Simulation summary

Crystal & System & Method & Remark & Mean effective coordination number of Al & Mean bond length of Al [Å] & Mean Bader charge of Al [e] & Mean change in the bond vectors far from the dopants [Å] \\
\hline
a free-standing (10-10) film of 6 cation layers cut from wurtzite (P63mc) GaN & 2×1 cell, bare, doped with 1 Al for Ga per 33 Å² cell, dopants in the second cation layer & r2SCAN+rVV10 & not checked against measurements & 4.0 & 1.890 & 2.41 & 0.00 \\